Computed values

crystal & system & functional & remark & result \\
\hline
Si(100)-2×1 passivated with one OH/H pair per dimer, OH aligned along one side of the row, after OH-to-Cl exchange at 0.8 nm⁻² & recoil ejection of Cl from the surface, individual trajectory of chlorine recoiling perpendicularly outward from 0.14 Å below the slab's highest atom, initial kinetic energy 4.953 eV, 1 Cl–Si bond to the surface, 0 K, 1.18 nm² cell & r2SCAN molecular dynamics & - & force on chlorine directed back towards the surface at 10.3 fs 2.41 eV/Å; force on chlorine directed back towards the surface at 22.3 fs 2.17 eV/Å; force on chlorine directed back towards the surface at 35.8 fs 1.73 eV/Å; force on chlorine directed back towards the surface at 53.8 fs 1.24 eV/Å; force on chlorine directed back towards the surface at 74.8 fs 0.47 eV/Å \\
initially bare W(110), then modified (added Cl: 10.6 per nm²) & recoil ejection of Cl from the surface, kick along the outward normal to the Cl atom, which has 1 Cl-W bond to the surface and is outermost, 0.85 nm² cell at 0 K, one trajectory after a recoil of 3.765 eV & r2SCAN molecular dynamics & the fragment may still share charge with the slab where its flight was stopped & force on chlorine directed back towards the surface at 13.37 fs 1.65 eV/Å; force on chlorine directed back towards the surface at 25.01 fs 1.47 eV/Å; force on chlorine directed back towards the surface at 41.28 fs 1.10 eV/Å; force on chlorine directed back towards the surface at 57.19 fs 0.76 eV/Å; force on chlorine directed back towards the surface at 79.39 fs 0.48 eV/Å; force on chlorine directed back towards the surface at 104.7 fs 0.28 eV/Å \\
initially bare monoclinic HfO2(-111), then modified (O replaced by 2 Cl: 0.8 per nm²) & recoil ejection of Cl from the surface, kick along the outward normal to the Cl atom, which has 2 Cl-Hf bonds to the surface and lies 0.20 Å below the highest atom, 1.31 nm² cell at 0 K, one trajectory after a recoil of 6.731 eV & r2SCAN molecular dynamics & the fragment may still share charge with the slab where its flight was stopped & force on chlorine directed back towards the surface at 80.31 fs 0.50 eV/Å \\
initially bare Al(111), then modified (added Cl: 4.8 per nm²) & recoil ejection of Cl from the surface, kick along the outward normal to the Cl atom, which has 1 Cl-Al bond to the surface and is outermost, 0.83 nm² cell at 0 K, one trajectory after a recoil of 6.594 eV & r2SCAN molecular dynamics & - & force on chlorine directed back towards the surface at 9.07 fs 3.10 eV/Å; force on chlorine directed back towards the surface at 19.7 fs 2.71 eV/Å; force on chlorine directed back towards the surface at 32.45 fs 2.07 eV/Å; force on chlorine directed back towards the surface at 45.23 fs 1.24 eV/Å; force on chlorine directed back towards the surface at 63.21 fs 0.68 eV/Å; force on chlorine directed back towards the surface at 80.18 fs 0.40 eV/Å \\